formula	symmetry	functional	result
ordered CsBr₀.₄Cl₀.₆	C2/m, No. 12	r2SCAN+rVV10 shifted to the HSE06 gap	refractive index extrapolated to infinite wavelength 1.60; electronic dielectric constant 2.56; 589 nm refractive index 1.62; Δn(λ → ∞) 0.011; birefringence (λ = 589 nm) 0.012; Abbe coefficient 42
V12W3Mo	P4/mmm	r²SCAN	DOS(E_F) 1.20 per eV per atom
ordered Ba₀.₇₅Ca₀.₂₅Zn	P4/mmm, No. 123	r²SCAN	DOS(E_F) 0.77 per eV per atom
Ce₃RuSn₆ intermetallic	Cmcm, No. 63	r²SCAN	DOS(E_F) 0.62 per eV per atom
La₂YFe₉ intermetallic	R3̄m, No. 166	r²SCAN	net magnetization 1.7 μ_B/atom
yttrium magnesium hafnium nitride Y₂MgHfN	P4/mmm, No. 123	r²SCAN	ε″ (interband, 3 eV) 13; ε″ (interband, 5 eV) 4.3
Mg8Pt2Zn	Immm	r²SCAN	formation enthalpy -0.4 eV per atom
Ta₃WSeS₇	R3m, No. 160	r2SCAN+rVV10	G 34.5 GPa; Young's modulus (Y) 85.6 GPa; Poisson's ratio 0.24; density 7.31 g/cc; modulus of hydrostatic compression 40.0 GPa; universal anisotropy index A^U 5.4